Calculated properties

RaCa2As2 (space group P-3m1), (11-20) surface, 4.9 Å film by DFT (r2SCAN) -> electron affinity χ 2.09 eV
NaO₂Br (space group P2₁/c, no. 14), (010) surface, 17.0 Å thick film by WC -> electron affinity χ 2.22 eV
V₂CdBr₆, neutral v_Br center (next to 3 V) in a sheet, 27-atom host supercell by HSE06+SOC (remark: not the ground state) -> electron affinity χ 3.23 eV
TaS₂H (space group R3m, no. 160), isolated sheet, 4L by TASK (remark: doubtful) -> electron affinity χ 3.84 eV